DFT results

Compound  Symmetry  System  Method  Remark  Result
CaMgTaN3  P21/m  (100) surface, 11.5 Å film  HSE06  -  theoretical band gap 1.14 eV
Ca2CoPt3Si4  P-4m2  neutral Co-on-Si antisite (site 2 of 3), simulation box of 30 atoms  LDA  doubtful  net spin magnetisation per cell 2.816 μB
Ag2Al  C2/c  (001) surface, 9.2 Å film  HSE06  -  work function φ 4.55 eV
Ti6ZnBi  Pm-3  substitutional Ge impurity at the Bi site, site fraction 1/4  PBEsol+DMFT  -  long-time d-shell moment in the paramagnet (maximum over sites) 0.292 μB; max. d-shell μ_inst 1.711 μB